Computed values

According to r²SCAN, Hf5PbC3Ge3 (P3m1, No. 156) has an average volume per atom of 20 Å^3/atom.
At the PET-MAD-S 1.6 (machine-learned potential) level, Zn2AgNaF6 (P4/mmm, No. 123) shows a frequency of the lowest Γ-point optical mode (negative values denote imaginary frequencies) of -86.71 cm-1.
According to GGA-PBEsol, Ag3Ir2 (R-3m, No. 166) has an average volume per atom of 15 Å^3/atom.
According to SevenNet-l3i5 (machine-learned potential), benitoite-type BaSi4O9 has an E_form of -2.8 eV/atom.